Simulation summary

Calculations on KCdCO3F (P-6m2) with DFT (r2SCAN) yield a ΔHf of -1.93 eV atom⁻¹. With rev-vdW-DF2, we obtain for WHfSSe2Te (P3m1) a ΔHf of -0.79 eV atom⁻¹. With DFT (r2SCAN), we obtain for ordered PbSe0.5S1.5 (No. 26) a ΔHf of -0.41 eV atom⁻¹. With AM05, we obtain for ordered CdSe0.8Te0.2 (No. 160) (remark: doubtful: it includes the strain energy of another functional's geometry) a ΔHf of -0.51 eV atom⁻¹. With AM05, we obtain for Nb3Mo2Cu2 (R3m) (remark: doubtful: it includes the strain energy of another functional's geometry) a ΔHf of 0.36 eV atom⁻¹. Calculations on Ge3SeTe2 (No. 139) with DFT (PBEsol) yield a ΔHf of -0.12 eV atom⁻¹. Calculations on NaTbS2 (R-3m) with DFT (r2SCAN) (remark: doubtful: the cells may be in different spin or electronic states, so their differences needn't come from the stated change) yield a ΔHf of -2.08 eV atom⁻¹. With DFT (PBEsol), we obtain for U2Hf (No. 191) a ΔHf of 0.09 eV atom⁻¹. Calculations on Y3Sc3C2 (No. 5) with DFT (r2SCAN) yield a ΔHf of -0.33 eV atom⁻¹. Calculations on Fe3Si4 (C2/m) (spins ferromagnetic) with BEEF-vdW (remark: doubtful) yield a ΔHf of -0.16 eV atom⁻¹. Calculations on In2Au2Sn3 (No. 139) with PET-OMat-S (machine-learned potential) yield a ΔHf of -0.05 eV atom⁻¹. Calculations on AuAlGeSe4 (No. 82) with WC yield a ΔHf of -0.38 eV atom⁻¹.